Simulation summary

Cd2SCl2 (#164)
functional: vdW-DF3-opt2
calculated electronic band gap: 1.8 eV

KZn2AlS4 (#121)
functional: DFT (r2SCAN)
cell volume per atom: 22 Å3/atom